DFT results

Crystal & Space group & Case & Method & Remark & Result \\
\hline
gas-phase dissociation FeCp(CO) → Fe(CO) + Cp & - & - & PBE0-D3(BJ)//ωB97X-D3(BJ) & not checked against measurements; a ground state's spin is unsure & bond dissociation energy at 0 K 3.93 eV \\
amorphous InGaZnO_x (In/Ga/Zn molar ratio 5/1/3) & - & Ga atom (bonded to 4 O; 3.54 Å from the defect) at interstitial H (charge +1; as a hydroxyl; nearest metals Zn at 2.4 Å, In at 2.5 Å, In at 2.8 Å, In at 3.0 Å and In at 3.1 Å) & r²SCAN & not checked against measurements; a learned potential made the glass; without the cell's charged background, about 0.2 eV higher per unit of positive charge; with the core hole its sign may differ & initial-state Ga 1s binding-energy shift (relative to its element's mean in the defect-free film) 0.19 eV; initial-state Ga 1s binding-energy shift (relative to the same atom without the defect) 0.03 eV \\
amorphous InGaZnO_x (In/Ga/Zn molar ratio 5/1/6) & - & In atom (bonded to 6 O; 2.60 Å from the defect) at interstitial H (charge +1; as a hydroxyl; nearest metals Zn at 2.5 Å, Zn at 2.6 Å, In at 2.6 Å, In at 2.6 Å and In at 2.8 Å) & r²SCAN & not checked against measurements; a learned potential made the glass; without the cell's charged background, about 0.2 eV higher per unit of positive charge; with the core hole its sign may differ & initial-state In 1s binding-energy shift (relative to its element's mean in the defect-free film) -0.07 eV; initial-state In 1s binding-energy shift (relative to the same atom without the defect) 0.14 eV \\
CF₄ on an amorphous Al₂O₃ film surface with [OH] = 7.2 nm⁻² & - & non-dissociative adsorption, θ = 0.90 nm⁻² & r2SCAN+rVV10 & not checked against measurements; one small patch, and a learned potential made the glass; the surface is metastable, as it has a lower form; a bond of the surface opens & adsorption energy (negative if bound) -0.41 eV \\
cobalt disilicide (CoSi₂) & Fm3̄m & substitutional H (H_Co) in the off-centre configuration & RPBE + defect scattering theory & not checked against measurements & residual resistivity in the dilute limit 11.8 μΩ cm per at.% \\
gas-phase dissociative electron attachment e⁻ + SnMeI → SnMe⁻ + I & - & - & B2GP-PLYP-D3(BJ)//ωB97X-D3(BJ) & not checked against measurements & thermochemical threshold energy at 0 K 2.03 eV \\
isolated system of one neutral cobalt atom and one neutral rhenium atom & - & lowest-energy electronic solution found, vs. two non-interacting atoms & scalar-relativistic LDA & not checked against measurements & interaction energy (0.3 Å apart) 10987.3 eV; interaction energy (0.35 Å apart) 7248.5 eV; interaction energy (0.4 Å apart) 4885.1 eV; interaction energy (0.45 Å apart) 3401.7 eV; interaction energy (0.5 Å apart) 2435.3 eV; interaction energy (0.6 Å apart) 1303.6 eV \\
Rh(111) surface reaction between an adsorbed hfac ligand and HCOOH* that produces H(hfac)* and HCOO* & - & Hhfac: hexafluoroacetylacetone (enol), hfac: hexafluoroacetylacetonate & harmonic transition-state theory on RPBE//rev-vdW-DF2 & a lower minimum lies just before the saddle & log10 of the forward rate constant in s⁻¹ (200 °C, per site at unit coverages) 11.2; log10 of the forward rate constant in s⁻¹ (300 °C, per site at unit coverages) 11.3; log10 of the forward rate constant in s⁻¹ (400 °C, per site at unit coverages) 11.4 \\
isolated Au adatom on TiN(111) with O adsorbed at full coverage on the would-be N sites of the next layer & - & prior to any reaction with the substrate & r2SCAN+rVV10 & this method missed its lab check; rests on an intact structure that is metastable against reacting with the surface; an idealized termination & binding energy against the free atom (positive if bound) 0.60 eV \\
bixbyite diindium trioxide & - & Pt interstitial defect, minimum-energy geometry along the jump path & HSE06 & depends on the cell's size; not checked against measurements & lowest principal value of the elastic dipole (positive if it expands the crystal) (charge +2, Fermi level at the valence band top) 7.1 eV; middle principal value of the elastic dipole (positive if it expands the crystal) (charge +2, Fermi level at the valence band top) 13.0 eV; highest principal value of the elastic dipole (positive if it expands the crystal) (charge +2, Fermi level at the valence band top) 29.9 eV \\
Mn at the (112̄3)[11̄00] symmetric tilt grain boundary in hcp Ru & - & dopant on Ru site, 1.21 dopant atoms/nm² & LDA + Landauer transport & the same calculation in r2SCAN missed its lab check on pure metals' clean boundaries; what a magnetic solute adds depends strongly on the functional; may not be converged & specific resistance of one spin channel alone (spin up) 1.28 fΩ m²; specific resistance of one spin channel alone (spin down) 1.29 fΩ m² \\
aqueous-phase [Fe(CN)₃(H₂O)₃] & - & octahedral, doublet, ligand bound by 3 C; ligand, in any protonation state: cyanide & ωB97M-V/SMD//B3LYP-D4 with no outer waters & - & HOMO energy -10.731 eV; LUMO energy (may be a diffuse state) -1.002 eV; continuum solvation energy -202.7 kJ/mol; dipole moment 19.50 D \\
formation of SiF₃(NH₂) and Si(OH)(NH₂)₃ from Si(NH₂)₃(NHSiF₃) and H₂O in aqueous solution & - & undissociated solutes at 1 mol L⁻¹ in pure water, no explicit solvent molecules & PBE0-D3(BJ)/SMD//B3LYP-D4 & checked against only a few measurements & Gibbs energy of reaction at 25 °C -36.0 kJ/mol \\
gas-phase dissociative electron attachment e⁻ + LaCp3 → LaCp2⁻ + Cp & - & - & r2SCAN-D4//ωB97X-D3(BJ) & not checked against measurements; a ground state's spin is unsure & thermochemical threshold energy at 0 K 3.45 eV \\
the gas-phase dissociative ionization e⁻ + SnMe2I2 → SnMe2I + I⁺ + 2 e⁻ & - & - & r2SCAN-D4//ωB97X-D3(BJ) & not checked against measurements & thermochemical threshold energy at 0 K 13.12 eV \\
amorphous InGaZnO₄ generated with a cooling rate of 3 K/ps & - & In atom (neighbours O at 2.07, 2.10, 2.18, 2.20 and 2.21 Å; nearest metal Zn at 2.98 Å; 4.49 Å from the defect) at an O vacancy (charge +1; the missing O was bonded to 1 In, 1 Ga and 2 Zn; nearest metals Ga at 1.8 Å, Zn at 1.9 Å, In at 2.5 Å, Zn at 2.8 Å and Ga at 3.6 Å) & r²SCAN & a learned potential made the glass; it may ionize in a larger cell; this form is never the stable one in HSE06 & net s spin on the atom (in its PAW sphere) 0.005 electrons; net p spin on the atom (in its PAW sphere) 0.002 electrons; net d spin on the atom (in its PAW sphere) 0.001 electrons \\
(OH + H)/Si(100)-(2×1) at one pair per dimer with all OH along the same edge of the row & - & reaction O-H* + BCl3 → O-BCl2* + HCl (first ligand exchange), slab area 1.18 nm² per cell & transition-state theory on HSE06-D3(BJ)//r2SCAN+rVV10 with a CCSD(T) cluster correction & r2SCAN+rVV10 missed its lab check on barriers & log10 of the rate constant of crossing the barrier in s⁻¹ (from the adsorbed state, 400 °C) 5.1 \\
isolated system of one neutral nickel atom and one neutral gallium atom & - & lowest-energy electronic solution found, vs. two non-interacting atoms & scalar-relativistic r2SCAN & not checked against measurements & interaction energy (0.6 Å apart) 733.3 eV; interaction energy (0.7 Å apart) 432.1 eV; interaction energy (0.8 Å apart) 257.5 eV; interaction energy (0.9 Å apart) 154.4 eV; interaction energy (1 Å apart) 93.72 eV; interaction energy (1.1 Å apart) 56.49 eV \\
gaseous NiI(NH2)⁺ & - & doublet, rearranged, cation of: amidoiodonickel & B2GP-PLYP-D3(BJ)//ωB97X-D3(BJ) & a ground state's spin is unsure & electronic energy of the quartet relative to the doublet 0.80 eV \\
alpha-quartz silicon(IV) oxide & P3₂21 & vacant O site, total magnetization (μB): 1 for q = +1, 0 for q = 0, metastable minimum for q = +1 & HSE06 & one charge is never the lowest (negative U) & transition level above valence band (+1/0) 1.53 eV; transition level below conduction band (+1/0) 6.30 eV \\
a free-standing (001) film of 6 cation layers cut from monoclinic (P21/c) ZrO2 & - & 2×1 cell, bare & r2SCAN+rVV10 & not checked against measurements & spacing between cation layers 1 and 2 (counted from the surface, mean of both faces) 2.575 Å; spacing between cation layers 2 and 3 (counted from the surface, mean of both faces) 2.649 Å; spacing between cation layers 3 and 4 (counted from the surface, mean of both faces) 2.648 Å \\
Y-substituted rutile TiO₂ (8-f.u. supercell, 2 Y_Ti, 1 oxygen vacancy) & - & coherent (110) epitaxy on MoO₂, most stable of the configurations tested, P1, ideal rutile setting with a ≤ b & r2SCAN+rVV10 & not checked against measurements; the rutile cell is partly reconstructed; an anion lies between two sites, so this means little; functionals give different space groups; for one orientation of the dopants; undoped rutile TiO2 comes out much too soft; includes local shifts around the defects & mean polar displacement of Ti along a 0.006 Å; mean polar displacement of Ti along b 0.180 Å; mean polar displacement of Ti along c 0.005 Å; ionic polarization from formal charges 29.5 μC/cm² \\
scandium platinum silicide ScPt₂Si & Cmcm & r2SCAN-optimized geometry with lattice parameters a < c < b & LAK & - & ballistic conductance per area (across the (111) plane) 0.417 ×10¹⁵ S/m² \\
adsorbed AlH₂(N(CH₃)₂) on Al₃Ti(110) with Al termination & - & - & rev-vdW-DF2 & some starts fell apart, so it may be short-lived & shortest bond from adsorbate Al to surface Al 2.70 Å; shortest bond from adsorbate Al to surface Ti 2.80 Å; shortest bond from adsorbate N to surface Al 2.01 Å; shortest bond from adsorbate H to surface Al 1.75 Å; Al-N bond length within the adsorbate 2.00 Å; C-N bond length within the adsorbate 1.48 Å \\
an isolated pair of neutral Co and Te atoms & - & lowest electronic state found, spin-unrestricted & scalar-relativistic PBE0 & unlike r2SCAN's & net number of unpaired spins (1.2 Å apart) 1 \\
organosilicate glass (SiCOH) with two methyl groups to three Si (modelled as Si27C18O45H54) & - & one Kr atom, at one cell's bottleneck, centred 1.54 Å from the nearest atom of the undisturbed glass, closest contact Kr to H 2.74 Å, at the transition state & r2SCAN+rVV10 & the glass is a bond-switching model & harmonic wavenumber of the guest with the glass held still (highest mode) 100 cm-1; harmonic wavenumber of the guest with the glass held still (2nd highest mode) 70 cm-1 \\
gas-phase dissociative ionization e⁻ + GeMe2(CF3) → GeMe2⁺ + CF3 + 2 e⁻ & - & - & PBE0-D3(BJ)//ωB97X-D3(BJ) & not checked against measurements & thermochemical threshold energy at 0 K 9.83 eV \\
bare RuAl(110) & - & surface Ru atom (bonded to H, 6 Al and 4 Ru, and to B of the adsorbate; 0.1 Å above the adsorbate-free surface's top heavy atom; one of 2 alike) beside intact adsorbed BH3, coverage 1.00 per nm² & RPBE ΔSCF on r2SCAN+rVV10 geometries & its lab check passed, but had no case like this; partly dissociated, with a bond stretched by over 18% & core-level Ru 3d5/2 binding-energy shift (relative to the substrate's own line) 0.36 eV \\
isolated system of one neutral rhodium atom and one neutral rhenium atom & - & lowest-energy state found, zero impact parameter, as a function of c.m. collision energy & scalar-relativistic LDA & not checked against measurements; lacks spin-orbit coupling, which matters here & distance of closest approach (at 1 eV) 1.670 Å; distance of closest approach (at 3 eV) 1.625 Å; distance of closest approach (at 10 eV) 1.521 Å; distance of closest approach (at 30 eV) 1.370 Å; distance of closest approach (at 100 eV) 1.159 Å \\
the gas-phase protolysis Ir(C2H4)2Cp + HCl → Ir(C2H4)2Cl + CpH & - & - & PBE0-D3(BJ) on a saddle from the learned potential OrbMol-v2 & not checked against measurements; DFT didn't confirm this saddle & transition-state electronic energy relative to the separated reactants (singlet path) 90.6 kJ/mol \\
interstitial O at the coincidence interface of Al-terminated θ-CuAl2(001) with TiN(001) & - & solute coverage 1 atom per 0.72 nm², 1:4 coincidence cell, 0° rotation, TiN strained 0.3% and 0.3% & r²SCAN & this method missed its lab check; an idealized interface, with no sites tried inside the TiN & Rice-Wang change in the work of separation per solute atom (negative if embrittling) (solute on the CuAl2 fracture surface) -0.33 eV; change in the work of separation per area (solute on the CuAl2 fracture surface) -0.07 J/m² \\
reaction TaHCp2* → TaCp2* + H* on Si-terminated TaSi2(10-12) & - & - & r2SCAN+rVV10//rev-vdW-DF2 & this method puts whole depositions too far uphill & reaction energy (each species adsorbed separately) 0.12 eV \\